Relaxed structures from a DFT study of these cases:
- C on O's site with added H near the interface of amorphous HfO2 on amorphous InGaZn4O7
- C on O's site near the interface of amorphous HfO2 on amorphous InGaZn4O7

They can include metastable forms and reference structures, such as a clean host or a free molecule. Learned potentials proposed many of the starting structures, and made any amorphous part.

A periodic cell (CGa11HHf40In11O156Zn44, charge +7), relaxed in r2SCAN:
264
Lattice="11 0 0 0 11 0 0 0 26.5684" pbc="T T T"
O 4.475 8.524 0.124
O 0.048 7.056 0.499
O 3.048 6.389 0.59
O 9.832 9.446 0.794
In 1.579 2.406 0.863
O 6.881 8.947 0.874
Zn 7.408 7.068 1.03
Zn 0.297 10.7 1.065
O 6.268 5.494 1.26
Zn 2.878 8.286 1.282
Zn 5.945 1.712 1.439
O 1.399 4.389 1.404
In 8.12 10.488 1.494
O 5.183 10.903 1.575
O 1.883 9.805 1.706
Zn 4.5 5.919 1.88
O 10.946 1.467 2.028
Zn 10.288 7.905 2.108
O 7.865 1.367 2.279
Zn 3.373 10.884 2.32
Zn 5.696 9.114 2.441
O 2.713 1.71 2.486
O 9.009 4.018 2.528
O 5.481 3.171 2.614
Zn 7.038 4.256 2.561
O 8.537 7.206 2.69
O 4.393 7.788 2.731
Ga 9.383 2.257 2.757
Zn 1.604 5.175 3.091
O 3.531 5.443 3.624
O 0.216 6.452 3.62
O 7.12 9.904 3.599
Zn 1.049 1.674 3.715
In 3.787 3.127 3.7
In 9.138 5.599 3.925
O 10.315 9.13 3.907
O 3.996 10.415 4.222
O 1.772 3.436 4.271
Ga 3.836 7.172 4.345
Zn 8.3 8.56 4.287
Zn 5.815 0.125 4.389
O 9.976 1.775 4.535
O 7.224 4.747 4.501
Ga 0.462 7.914 4.716
O 2.299 8.194 4.776
Zn 10.133 10.844 4.846
O 5.063 1.924 5.028
O 1.248 0.263 5.226
Zn 6.435 3.227 5.281
Ga 2.677 9.976 5.35
Zn 0.982 4.54 5.599
O 8.257 7.15 5.603
O 10.036 4.864 5.708
O 5.009 7.236 5.807
Zn 6.699 5.962 5.965
Zn 9.62 2.975 6.109
O 9.018 10.215 6.34
O 6.083 10.712 6.44
O 0.168 7.898 6.559
Zn 5.848 8.801 6.578
Ga 1.161 1.402 6.741
O 7.806 2.326 6.708
O 5.479 4.46 6.697
O 2.161 5.633 6.687
Zn 4.637 1.215 6.752
Ga 7.787 0.442 6.917
O 0.56 3.095 6.954
Zn 4.065 5.668 7.009
In 9.541 6.419 7.123
O 2.804 9.403 7.13
Zn 2.034 7.55 7.278
O 2.823 1.089 7.517
Zn 10.55 9.523 7.556
O 10.832 0.616 7.772
O 7.743 5.436 7.931
Zn 1.294 4.544 8.185
In 6.65 3.563 8.275
O 6.467 8.245 8.399
O 5.193 2.006 8.455
O 3.52 6.985 8.563
Ga 2.549 10.495 8.643
O 10.776 5.61 8.694
O 9.505 7.992 8.744
O 7.681 0.231 8.78
Zn 3.349 2.356 9.277
Zn 4.681 8.391 9.279
In 8.027 9.289 9.32
O 0.843 9.73 9.259
Zn 5.738 0.514 9.501
Ga 0.302 0.63 9.533
O 2.496 4.066 9.603
In 6.917 6.317 9.614
O 4.16 10.222 9.595
O 5.499 4.702 9.798
O 10.794 2.932 9.916
O 2.036 0.949 10.036
Ga 10.183 6.698 10.007
In 3.695 5.664 10.177
O 7.442 3.109 10.326
Zn 8.219 1.363 10.471
O 9.929 0.294 10.723
C 0.137 3.754 10.669
O 5.421 7.254 10.722
O 8.641 5.975 10.907
O 6.651 0.381 11.195
O 4.128 2.058 11.172
Zn 5.62 3.364 11.293
O 0.254 7.444 11.261
O 8.556 8.781 11.304
In 10.844 9.441 11.336
O 0.37 4.552 11.478
In 3.676 10.848 11.637
Zn 8.472 4.125 11.681
O 3.358 6.418 12.111
Zn 7.009 9.575 12.133
O 1.915 9.773 12.149
Zn 2.622 2.482 12.238
Zn 1.928 7.717 12.247
O 5.09 9.443 12.322
H 10.961 2.264 12.484
O 9.157 2.433 12.504
Ga 4.93 7.613 12.532
Zn 8.499 7.139 12.577
Zn 9.475 0.58 12.732
O 0.831 1.991 12.854
Zn 6.226 0.779 13.053
O 5.074 4.24 13.05
O 6.632 7.23 13.354
O 10.452 10.028 13.474
O 7.859 10.724 13.53
O 4.237 0.805 13.555
O 8.196 4.639 13.586
Zn 3.448 5.191 13.681
Zn 1.353 10.559 13.889
O 2.755 3.237 14.047
Zn 6.402 5.28 13.959
O 6.622 2.324 14.09
O 9.589 6.94 14.137
O 1.511 7.484 14.062
Ga 8.399 2.84 14.263
O 4.344 7.691 14.356
Zn 10.841 8.308 14.618
Hf 4.737 2.633 14.702
Hf 0.835 2.661 14.945
O 10.715 4.396 14.913
Zn 0.915 5.825 14.961
O 9.722 1.836 15.207
Zn 4.139 10.682 15.162
O 2.469 9.723 15.306
Hf 8.829 10.338 15.276
O 1.159 0.79 15.414
Hf 9.054 5.528 15.443
O 2.82 5.634 15.459
Hf 6.113 7.915 15.452
O 7.962 8.68 15.57
O 7.004 6.03 15.826
Hf 2.804 7.751 15.812
O 4.986 4.156 15.972
O 8.102 3.698 16.101
O 5.576 9.785 16.061
O 10.506 9.478 16.222
O 7.684 0.588 16.308
O 4.792 1.357 16.255
O 0.855 7.216 16.408
O 1.749 3.296 16.644
O 4.734 7.28 16.876
Hf 1.308 10.503 17.06
Hf 3.273 4.582 17.197
Hf 8.881 2.05 17.296
O 9.602 6.034 17.316
Hf 6.601 4.67 17.45
Hf 5.98 0.278 17.5
O 2.591 8.906 17.64
Hf 10.494 7.811 17.76
O 10.484 0.847 17.878
O 2.211 0.898 18.035
O 10.219 3.405 18.107
O 2.859 6.196 18.294
Hf 0.995 2.381 18.492
O 7.619 3.229 18.51
O 4.911 4.307 18.459
Hf 4.076 7.964 18.637
O 8.754 8.665 18.627
O 7.803 0.62 18.734
O 0.258 9.561 18.725
O 5.025 9.897 18.713
O 7.481 5.893 18.791
O 5.313 1.558 19.139
O 2.434 3.787 19.075
Hf 9.211 4.832 19.295
O 0.524 7.106 19.379
Hf 9.509 10.571 19.526
O 5.673 7.487 19.817
Hf 4.288 3.215 20.094
Hf 1.824 5.605 20.108
Hf 7.738 7.729 20.146
O 0.871 1.931 20.431
O 0.052 4.562 20.372
Hf 1.214 8.834 20.412
O 2.564 10.336 20.39
Hf 4.513 10.974 20.371
Hf 7.346 1.995 20.457
O 2.974 7.581 20.483
O 9.238 1.241 20.687
O 8.66 3.683 20.8
O 9.076 6.418 20.809
O 8.663 9.439 21.026
O 5.973 3.461 21.073
O 3.554 4.902 21.149
O 0.047 10.4 21.075
O 3.538 1.619 21.153
O 6.343 0.375 21.251
Hf 10.369 2.788 21.545
Hf 4.84 7.413 21.698
Hf 1.759 0.674 21.829
O 4.704 9.495 21.81
O 0.094 8.012 22.034
O 6.823 8.117 22.116
O 1.406 5.918 22.22
O 5.88 5.909 22.561
Hf 10.093 6.078 22.61
O 7.603 2.287 22.681
Hf 9.928 9.78 22.742
O 1.683 3.176 22.825
Hf 6.413 10.108 22.825
O 10.96 1.183 22.869
O 1.878 9.671 22.904
Hf 6.577 4.033 22.996
O 10.329 4.059 23.114
Hf 2.921 4.605 23.086
O 3.63 7.23 23.297
O 8.26 5.418 23.457
Hf 1.628 7.666 23.452
O 8.277 10.687 23.507
O 4.632 3.479 23.614
O 9.058 7.968 23.562
O 2.455 0.988 23.769
Hf 7.159 7.075 24.02
O 5.717 0.514 24.2
Hf 0.607 2.39 24.497
O 0.068 6.657 24.481
O 5.984 8.799 24.499
Hf 7.823 1.421 24.604
O 10.888 9.577 24.591
O 2.511 5.657 24.781
Hf 4.111 1.884 24.885
Zn 9.207 4.054 24.864
Hf 1.94 10.387 24.925
O 9.625 1.992 24.991
O 7.273 3.476 24.96
O 5.695 6.02 25.171
O 2.254 8.386 25.265
Hf 4.026 7.095 25.405
O 2.441 2.903 25.561
Hf 9.967 8.051 25.611
O 0.021 4.038 25.683
O 3.701 -0.001 25.789
O 8.239 7.093 25.827
O 0.908 0.797 26.028
Hf 5.572 10.126 26.105
Zn 6.007 4.337 26.229
O 7.295 0.34 26.273
Hf 1.167 5.55 26.341
O 5.175 2.559 26.397

A periodic cell (CGa11HHf40In11O156Zn44, charge +5), relaxed in r2SCAN:
264
Lattice="11 0 0 0 11 0 0 0 26.5684" pbc="T T T"
O 4.463 8.58 0.064
O 0.015 7.094 0.501
O 3.02 6.457 0.589
In 1.559 2.477 0.816
O 6.881 8.969 0.839
O 9.807 9.487 0.789
Zn 0.257 10.764 1.01
Zn 7.406 7.105 1.062
O 6.261 5.537 1.256
Zn 2.896 8.372 1.27
Zn 5.98 1.776 1.358
O 1.384 4.455 1.412
O 5.22 10.975 1.444
In 8.097 10.535 1.489
O 1.909 9.928 1.57
Zn 4.505 6.007 1.86
O 10.945 1.545 1.991
Zn 3.4 0.033 2.142
Zn 10.285 7.967 2.115
O 7.889 1.458 2.23
Zn 5.67 9.235 2.417
O 2.7 1.829 2.459
O 5.446 3.229 2.502
O 8.986 4.13 2.583
Zn 7.003 4.317 2.602
Ga 9.393 2.368 2.712
O 8.535 7.297 2.734
O 4.386 7.876 2.704
Zn 1.613 5.261 3.09
O 7.151 10.01 3.538
O 3.541 5.539 3.608
O 0.242 6.553 3.642
Zn 1.068 1.824 3.697
In 3.815 3.218 3.687
O 10.351 9.236 3.877
In 9.134 5.711 3.993
O 4.102 10.604 3.993
O 1.798 3.556 4.303
Ga 3.809 7.276 4.334
Zn 8.318 8.696 4.317
Zn 5.891 0.295 4.373
O 10.05 1.942 4.483
O 7.161 4.929 4.494
Zn 10.208 0.002 4.682
Ga 0.512 8.034 4.725
O 2.325 8.4 4.699
O 5.098 2.151 5.069
O 1.353 0.384 5.237
Ga 2.844 10.148 5.192
Zn 6.444 3.464 5.479
Zn 0.988 4.678 5.616
O 8.303 7.284 5.662
O 10.046 5.022 5.789
O 4.978 7.38 5.773
Zn 6.643 6.262 5.863
Zn 9.649 3.114 6.092
O 9.087 10.548 6.186
O 6.176 10.933 6.365
O 0.13 8.036 6.53
O 7.863 2.544 6.746
O 2.17 5.775 6.684
Zn 5.484 9.086 6.726
Zn 4.737 1.328 6.787
Ga 1.233 1.487 6.77
Ga 7.823 0.642 6.922
O 5.677 4.778 6.89
O 3.587 9.837 6.863
O 0.537 3.153 6.976
Zn 4.086 5.855 7.057
In 9.566 6.625 7.241
Zn 10.445 9.752 7.364
O 2.904 1.327 7.556
Zn 1.729 7.469 7.742
O 0.129 0.557 7.949
Zn 1.364 4.573 8.163
O 8.077 5.56 8.353
O 6.476 8.363 8.371
Ga 2.805 10.574 8.44
O 5.336 2.119 8.495
In 6.781 3.738 8.452
O 3.567 7.049 8.609
O 0.085 6.037 8.663
O 7.79 0.397 8.76
O 1.606 9.177 8.78
O 9.748 8.684 8.859
Zn 3.496 2.413 9.28
O 2.781 4.178 9.348
Zn 4.714 8.479 9.292
In 7.911 9.438 9.454
Zn 5.937 0.634 9.582
O 4.359 10.367 9.551
Ga 0.341 1.137 9.686
In 7.088 6.515 9.911
O 2.096 0.747 9.981
O 5.723 4.814 10.047
O 10.875 2.926 10.072
In 3.855 5.727 10.219
Ga 10.426 5.682 10.341
In 0.234 9.177 10.341
O 7.344 2.832 10.412
O 10.193 0.076 10.698
Zn 8.372 1.202 10.705
C 0.294 3.924 10.804
O 5.35 7.387 10.776
O 8.739 5.551 11.135
O 8.169 8.081 11.104
O 4.095 1.985 11.2
O 7.097 10.774 11.188
O 0.195 7.184 11.315
Zn 5.625 3.275 11.383
In 3.435 10.867 11.474
O 1.2 3.876 11.649
Zn 8.44 3.764 11.783
O 1.714 9.61 11.914
Zn 2.477 2.465 12.22
O 3.4 6.397 12.186
H 10.773 7.18 12.193
Zn 2.101 7.796 12.363
Zn 8.179 9.434 12.419
O 8.937 2.004 12.53
O 4.788 9.632 12.463
Ga 4.967 7.743 12.571
Zn 10.274 0.608 12.687
Zn 8.249 6.721 12.677
Zn 6.165 0.021 12.969
O 0.943 1.451 13.038
O 4.992 3.999 13.089
O 6.437 6.934 13.455
O 9.761 9.922 13.548
Zn 3.367 5.031 13.618
O 3.67 0.683 13.678
O 8.003 4.324 13.671
O 6.421 1.749 13.859
Zn 1.715 10.892 13.926
O 1.336 7.409 14.024
O 7.125 9.604 14.032
O 2.633 3.19 14.075
Zn 6.181 5.037 14.188
O 9.443 6.87 14.18
Ga 8.145 2.473 14.252
O 4.254 7.949 14.363
Zn 10.767 8.387 14.494
Hf 4.597 2.357 14.609
Zn 4.209 10.053 14.642
Hf 0.737 2.567 14.896
O 10.67 4.336 14.851
Zn 0.84 5.776 14.989
O 9.617 1.796 15.24
O 2.262 9.633 15.262
Hf 8.968 5.331 15.423
O 2.789 5.63 15.393
Hf 8.607 10.088 15.39
Hf 6.191 7.912 15.458
O 1.018 0.8 15.641
O 4.932 4.09 15.824
Hf 2.728 7.7 15.82
O 6.972 5.948 15.856
O 7.93 3.545 16.122
O 5.424 9.755 16.098
O 7.928 8.489 16.244
O 10.416 9.382 16.214
O 7.58 0.553 16.255
O 4.774 1.435 16.327
O 0.804 7.145 16.437
O 1.647 3.264 16.633
O 4.725 7.23 16.814
Hf 3.216 4.499 17.089
Hf 1.247 10.409 17.08
Hf 8.804 1.955 17.317
O 9.541 5.901 17.288
Hf 5.85 0.235 17.446
Hf 6.512 4.566 17.41
O 2.58 8.841 17.602
Hf 10.368 7.731 17.701
O 10.396 0.762 17.952
O 2.159 0.785 18.114
O 10.149 3.327 18.178
O 2.846 6.118 18.227
Hf 0.949 2.289 18.443
O 4.808 4.159 18.367
O 7.568 3.178 18.544
Hf 4.071 7.897 18.585
O 7.736 0.562 18.697
O 0.201 9.462 18.702
O 4.961 9.835 18.743
O 7.381 5.807 18.759
O 8.751 8.638 18.772
O 2.325 3.747 19.064
O 5.259 1.5 19.172
Hf 9.088 4.779 19.266
O 0.468 7.029 19.338
Hf 9.434 10.513 19.533
O 5.619 7.413 19.814
Hf 4.201 3.155 20.061
Hf 1.805 5.574 20.056
Hf 7.657 7.695 20.181
O 0.794 1.94 20.432
Hf 7.247 1.961 20.426
O 2.92 7.529 20.421
Hf 1.132 8.758 20.392
O 2.507 10.248 20.41
Hf 4.471 10.907 20.391
O 10.918 4.632 20.554
O 9.14 1.208 20.669
O 9.015 6.384 20.722
O 8.558 3.681 20.843
O 5.895 3.442 21.02
O 10.955 10.346 21.031
O 3.456 1.566 21.123
O 3.526 4.889 21.089
O 8.45 9.507 21.141
O 6.284 0.364 21.262
Hf 10.254 2.692 21.526
Hf 4.774 7.394 21.698
Hf 1.705 0.618 21.784
O 4.739 9.451 21.823
O 10.955 7.959 22.024
O 6.785 7.985 22.095
O 1.411 5.934 22.192
Hf 10.19 5.861 22.355
O 5.741 5.868 22.609
O 7.562 2.276 22.651
Hf 6.595 10.021 22.733
Hf 9.914 9.822 22.804
O 10.941 1.157 22.854
O 1.764 3.248 22.893
Hf 6.622 4.057 22.894
O 1.749 9.648 22.874
O 10.332 3.933 23.139
Hf 3.012 4.662 23.083
O 8.298 5.503 23.272
O 3.537 7.236 23.276
Hf 1.509 7.654 23.462
O 8.328 10.844 23.496
O 4.674 3.468 23.562
O 2.441 0.959 23.7
O 8.849 8.266 23.75
Hf 7.16 7.041 24.062
O 5.755 0.473 24.154
O 10.946 6.655 24.428
O 6.016 8.795 24.437
Hf 0.614 2.427 24.454
Hf 7.783 1.49 24.601
O 10.889 9.582 24.622
Hf 4.131 1.867 24.793
O 2.47 5.669 24.785
O 7.316 3.615 24.885
Zn 9.237 4.102 24.884
Hf 1.923 10.404 24.915
O 9.606 2.038 24.982
O 5.642 6.068 25.201
O 2.205 8.393 25.245
Hf 3.975 7.139 25.385
O 2.481 2.865 25.543
Hf 9.887 8.066 25.603
O 3.706 0.008 25.723
O 0.056 4.044 25.703
O 8.244 6.937 25.854
O 0.891 0.829 25.981
Hf 5.603 10.151 26.009
O 7.324 0.358 26.246
Zn 6.015 4.385 26.2
O 5.273 2.558 26.257
Hf 1.142 5.61 26.352

A periodic cell (CGa11HHf40In11O156Zn44, charge +5), relaxed in r2SCAN:
264
Lattice="11 0 0 0 11 0 0 0 26.5684" pbc="T T T"
O 4.461 8.568 0.067
O 0.016 7.086 0.504
O 3.017 6.448 0.59
In 1.544 2.473 0.81
O 6.876 8.958 0.837
O 9.802 9.476 0.79
Zn 0.249 10.757 1.004
Zn 7.401 7.093 1.056
O 6.25 5.53 1.256
Zn 2.886 8.362 1.263
Zn 5.973 1.767 1.357
O 1.38 4.449 1.412
O 5.215 10.965 1.444
In 8.091 10.523 1.49
O 1.898 9.916 1.568
Zn 4.496 6.002 1.868
O 10.932 1.536 1.984
Zn 3.391 0.025 2.128
Zn 10.289 7.961 2.117
O 7.875 1.445 2.237
Zn 5.659 9.221 2.408
O 2.684 1.818 2.454
O 5.436 3.22 2.503
O 8.975 4.119 2.577
Zn 6.992 4.309 2.596
Ga 9.381 2.357 2.707
O 8.532 7.288 2.726
O 4.371 7.87 2.711
Zn 1.604 5.261 3.086
O 7.145 9.993 3.531
O 3.529 5.535 3.616
O 0.238 6.556 3.642
Zn 1.053 1.817 3.693
In 3.797 3.208 3.678
O 10.34 9.227 3.882
In 9.123 5.703 3.982
O 4.09 10.595 3.978
O 1.784 3.549 4.296
Ga 3.796 7.272 4.343
Zn 8.307 8.676 4.307
Zn 5.882 0.285 4.35
O 10.038 1.93 4.478
O 7.149 4.923 4.489
Ga 0.499 8.029 4.74
O 2.314 8.398 4.729
Zn 10.197 10.99 4.686
O 5.077 2.131 5.055
O 1.338 0.379 5.245
Ga 2.836 10.152 5.185
Zn 6.409 3.457 5.45
Zn 0.988 4.679 5.612
O 8.285 7.274 5.66
O 10.04 5.017 5.769
O 4.967 7.377 5.783
Zn 6.631 6.245 5.871
Zn 9.638 3.114 6.073
O 9.101 10.557 6.212
O 6.19 10.922 6.342
O 0.096 8.03 6.54
O 7.846 2.553 6.718
O 2.154 5.78 6.688
Zn 5.488 9.082 6.708
Zn 4.706 1.283 6.759
Ga 1.206 1.488 6.773
O 3.632 9.906 6.845
Ga 7.819 0.658 6.897
O 5.637 4.762 6.871
O 0.518 3.159 6.962
Zn 4.061 5.852 7.065
In 9.555 6.596 7.228
Zn 10.464 9.763 7.393
O 2.878 1.346 7.559
Zn 1.68 7.44 7.773
O 0.092 0.609 7.977
Zn 1.327 4.559 8.164
O 8.017 5.545 8.286
In 6.752 3.707 8.414
O 6.474 8.35 8.377
Ga 2.816 10.595 8.428
O 5.307 2.113 8.456
O 0.067 6.023 8.649
O 3.552 7.056 8.634
O 7.744 0.449 8.744
O 1.588 9.22 8.698
O 9.725 8.733 8.898
Zn 3.49 2.424 9.272
O 2.771 4.183 9.326
Zn 4.72 8.464 9.315
In 7.886 9.488 9.388
Zn 5.902 0.649 9.556
O 4.363 10.357 9.551
Ga 0.353 1.216 9.701
In 7.064 6.443 9.872
O 2.092 0.735 9.987
O 5.69 4.785 10.025
O 10.937 3.027 10.121
In 3.835 5.719 10.229
In 0.309 9.268 10.335
O 7.336 2.826 10.394
Ga 10.558 5.813 10.43
O 10.207 0.143 10.701
Zn 8.368 1.196 10.699
O 5.428 7.385 10.792
C 0.382 4.011 10.86
H 9.224 7.833 11.015
O 8.761 5.581 11.098
O 8.284 8.083 11.139
O 4.119 1.967 11.178
O 7.174 10.692 11.183
O 0.101 7.38 11.25
Zn 5.633 3.268 11.392
In 3.448 10.849 11.487
Zn 8.476 3.77 11.723
O 1.298 3.929 11.692
O 1.743 9.631 11.976
Zn 2.514 2.441 12.236
O 3.366 6.441 12.163
Zn 1.815 7.658 12.277
O 4.831 9.624 12.443
O 8.938 2.033 12.512
Zn 8.231 9.479 12.466
Ga 4.929 7.731 12.581
Zn 10.279 0.645 12.691
Zn 8.25 6.485 12.807
O 0.96 1.462 13.03
Zn 6.171 10.995 12.986
O 4.986 4.005 13.081
O 6.429 6.919 13.457
O 8.003 4.364 13.641
Zn 3.357 5.04 13.595
O 9.795 9.947 13.566
O 3.683 0.677 13.663
O 6.432 1.747 13.83
Zn 1.683 10.816 13.865
O 7.154 9.587 14.049
O 2.655 3.179 14.088
O 1.359 7.403 14.075
Ga 8.149 2.491 14.233
Zn 6.155 5.029 14.231
O 9.39 6.873 14.298
O 4.272 7.954 14.373
Zn 10.742 8.345 14.418
Hf 4.603 2.347 14.605
Zn 4.191 10.056 14.654
Hf 0.752 2.547 14.891
O 10.675 4.321 14.854
Zn 0.846 5.761 15.007
O 9.614 1.796 15.223
O 2.275 9.633 15.269
O 2.809 5.615 15.386
Hf 8.628 10.074 15.421
Hf 8.988 5.303 15.49
Hf 6.2 7.907 15.464
O 1.003 0.768 15.608
O 4.952 4.084 15.822
Hf 2.731 7.693 15.811
O 6.986 5.942 15.879
O 7.917 3.527 16.105
O 5.418 9.752 16.095
O 10.435 9.331 16.203
O 7.584 0.546 16.253
O 4.781 1.429 16.321
O 7.9 8.519 16.3
O 0.836 7.086 16.482
O 1.653 3.247 16.632
O 4.734 7.218 16.816
Hf 3.218 4.489 17.084
Hf 1.251 10.397 17.062
Hf 8.804 1.94 17.311
O 9.55 5.885 17.335
Hf 5.854 0.221 17.443
Hf 6.509 4.555 17.423
O 2.582 8.826 17.601
Hf 10.401 7.719 17.707
O 10.391 0.743 17.936
O 2.157 0.777 18.097
O 10.149 3.312 18.173
O 2.862 6.098 18.242
Hf 0.95 2.278 18.441
O 4.806 4.139 18.364
O 7.573 3.165 18.537
Hf 4.073 7.885 18.582
O 7.739 0.547 18.696
O 0.213 9.454 18.701
O 4.965 9.824 18.743
O 7.378 5.79 18.778
O 8.773 8.618 18.789
O 2.325 3.731 19.067
O 5.262 1.487 19.173
Hf 9.092 4.766 19.277
O 0.482 7.02 19.357
Hf 9.44 10.497 19.533
O 5.623 7.406 19.816
Hf 4.201 3.139 20.061
Hf 1.812 5.561 20.06
Hf 7.662 7.679 20.183
O 0.793 1.921 20.429
Hf 7.249 1.945 20.424
O 2.927 7.518 20.429
Hf 1.14 8.747 20.396
O 2.512 10.241 20.41
Hf 4.475 10.893 20.39
O 10.92 4.616 20.557
O 9.143 1.193 20.668
O 9.018 6.367 20.734
O 8.558 3.662 20.847
O 5.898 3.427 21.019
O 10.957 10.331 21.033
O 3.46 1.553 21.125
O 3.531 4.873 21.093
O 8.448 9.499 21.148
O 6.287 0.352 21.264
Hf 10.257 2.677 21.527
Hf 4.777 7.381 21.698
Hf 1.708 0.606 21.784
O 4.743 9.439 21.824
O 10.96 7.945 22.03
O 6.789 7.972 22.098
O 1.414 5.919 22.197
Hf 10.195 5.847 22.36
O 5.749 5.855 22.609
O 7.562 2.26 22.654
Hf 6.6 10.006 22.732
Hf 9.915 9.807 22.803
O 10.942 1.143 22.855
O 1.765 3.231 22.886
Hf 6.623 4.04 22.894
O 1.753 9.635 22.874
O 10.337 3.917 23.141
Hf 3.011 4.645 23.084
O 8.305 5.484 23.282
O 3.542 7.224 23.278
Hf 1.514 7.642 23.463
O 8.329 10.827 23.505
O 4.675 3.453 23.563
O 2.442 0.946 23.701
O 8.854 8.247 23.749
Hf 7.162 7.026 24.06
O 5.754 0.461 24.157
O 10.952 6.641 24.435
O 6.019 8.782 24.439
Hf 0.612 2.417 24.451
Hf 7.784 1.476 24.602
O 10.89 9.569 24.624
Hf 4.13 1.853 24.794
O 2.474 5.656 24.785
O 7.311 3.599 24.888
Zn 9.234 4.091 24.883
Hf 1.922 10.392 24.914
O 9.606 2.027 24.983
O 5.643 6.057 25.201
O 2.207 8.382 25.246
Hf 3.978 7.127 25.386
O 2.478 2.856 25.539
Hf 9.887 8.054 25.604
O 0.054 4.031 25.706
O 3.704 10.996 25.726
O 8.245 6.925 25.855
O 0.889 0.819 25.98
Hf 5.602 10.139 26.006
Zn 6.009 4.373 26.199
O 7.32 0.35 26.251
O 5.263 2.55 26.261
Hf 1.14 5.603 26.348
